Formula	Space group	System	Method	Density of states within about 0.2 eV of the Fermi level [states/eV per atom]
Ti<sub>2</sub>RuAl	P4/mmm	(110) facet, 8.8 Å film	DFT-PBE	0.893